First-principles data

Within r²SCAN, a sheet of 3R-MoSSe in R3m (3 layers) (remark: doubtful) is found to have an EA of 5.59 eV.
Within PBE0@PBE, the (100) face of InGaSTe in Pmn2$_{1}$ (8.2 Å thick) is found to have an EA of 4.50 eV.
The (010) surface of Hg2SSe in Cm (6.4 Å film) was studied in PBEsol, where its EA equals 4.47 eV.
The (11-20) surface of CuPt-ordered InAlP2 in R3m (6.0 Å film) was studied in PBEsol, where its EA equals 4.94 eV.
Within PBE, the (0001) face of NaMo$_{3}$S$_{3}$ in P6$_{3}$/m (8.9 Å thick) is found to have an EA of 4.27 eV.
The (110) face of zincblende SiGe (H-terminated 7.8 Å slab) was studied in rSCAN, where its EA equals 3.30 eV.
A sheet of 3R-MoS2 in R3m (3 layers) was studied in LDA (remark: doubtful), where its EA equals 4.46 eV. In experiments on MoS2 (P63/mmc), the electron affinity is 4 eV.
A 2D sheet of Sb$_{2}$S$_{3}$ in P-3m1 (1 monolayer) was studied in r2SCAN+D4, where its EA equals 4.99 eV.
The (11-20) face of wurtzite ZnS in P6$_{3}$mc (7.7 Å thick) was studied in PBEsol, where its EA equals 3.69 eV. As measured, ZnS (phase not stated) has an electron affinity of 3.82 eV (300 K).
The (010) face of In$_{2}$AlGaP$_{4}$ in Cm (10.1 Å thick) was studied in PBEsol, where its EA equals 4.33 eV.
Within PBE, the (100) face of MgPbO$_{2}$ in P4/nmm (6.4 Å thick) is found to have an EA of 3.37 eV.
The (11-20) face of MgCdTe$_{2}$ in P3m1 (6.9 Å thick) was studied in LDA, where its EA equals 3.72 eV.